With GGA-PBE, we obtain for a sheet of PbI2 an orientationally averaged effective hole mass (harmonic average) of 1.312 m0 and an average in-plane Young's modulus of the sheet of 13.35 N/m.
Calculations on O9 Pb3 Ti2 Zr1 in Pmm2 (biaxially strained by -1% in the (001) plane) with GGA-PBEsol (remark: doubtful) yield an orientationally averaged effective hole mass (harmonic average) of 0.499 m0.
Calculations on B2 Hg1 O6 Sr2 in R-3m (cell parameters taken from Ba2HgB2O6) with mBJ (remark: doubtful) yield an orientationally averaged effective hole mass (harmonic average) of 1.883 m0.
Calculations on ReO3-type WO3 (uniaxial strain ∥ [001]: -4.5%, transverse dimensions constant) with GGA-PBEsol (remark: doubtful) yield an orientationally averaged effective hole mass (harmonic average) of 1.691 m0.
Calculations on Au1 Na1 O8 Re2 in I-4 (at 6 gigapascals) with BLYP (remark: doubtful) yield an orientationally averaged effective hole mass (harmonic average) of 3.797 m0.
Calculations on WMoS2Se2 in Cm (+3.6% uniaxial strain along [001]) with GFN1-xTB (tight binding) yield an orientationally averaged effective hole mass (harmonic average) of 0.845 m0, an E_strain of 10.41 meV/atom and a uniaxial stress (tension positive) of 4.949 GPa.
With LDA, we obtain for SnSiO4 in C2/m (+2% biaxial strain in the (100) plane, other dimensions held) (remark: doubtful) an orientationally averaged effective hole mass (harmonic average) of 2.433 m0.
With r²SCAN, we obtain for Cs1 Hf2 Lu1 O6 in Amm2 (at 1.5 gigapascals) an orientationally averaged effective hole mass (harmonic average) of 1.705 m0.
Calculations on Hf1 O6 Pb2 Ti1 in P4/mmm with GGA-PBE yield an orientationally averaged effective hole mass (harmonic average) of 0.434 m0.
With BLYP, we obtain for Ga1 In2 N5 Sc2 in R3m (biaxially strained by +0.75% in the (0001) plane) an orientationally averaged effective hole mass (harmonic average) of 0.668 m0, an E_strain of 1.607 meV/atom and an average in-plane stress (tensile positive) of 2.757 GPa.
With LDA, we obtain for As2 Pd1 in C2/c an orientationally averaged effective hole mass (harmonic average) of 0.374 m0, a Voigt–Reuss–Hill shear modulus of 45.84 GPa, a modulus of elasticity (Hill average) of 118.7 GPa, a Hill-averaged Poisson ratio of 0.295 and a polycrystalline longitudinal sound velocity of 4.585 km/s.
With LDA, we obtain for Ba2 O6 Sn1 Ti1 in P4/mmm (remark: doubtful) an orientationally averaged effective hole mass (harmonic average) of 1.125 m0.
Calculations on Ge1 Sc4 Te7 in P-3m1 with LDA yield an orientationally averaged effective hole mass (harmonic average) of 0.400 m0.
With SCAN, we obtain for an isolated sheet of Ge1 Se4 Sn1 an orientationally averaged effective hole mass (harmonic average) of 0.354 m0.
Calculations on Cd3 Mg2 O8 Zn3 in P3m1 (+1.2% strain applied along the [0001] axis) with GGA-PBEsol (remark: doubtful: the gap is so narrow that the bands may be inverted) yield an orientationally averaged effective hole mass (harmonic average) of 0.540 m0.
Calculations on WMo2S4Se2 in P3m1 (+1.5% uniaxial strain along [1-100]) with rev-vdW-DF2 yield an orientationally averaged effective hole mass (harmonic average) of 0.892 m0, an E_strain of 2.444 meV/atom and a uniaxial stress (tension positive) of 2.859 GPa.